Computed values

## ordered Hf0.5Zr0.5S2 in P-3m1, phosphorus replacing sulfur (next to 3 Hf), +1.5% (0001) epitaxial strain, dopant fraction 1/16
DFT (LDA) results
remark: doubtful
net μ_spin per cell: 0.002 μ_B
largest on-site spin moment: 0.000 μ_B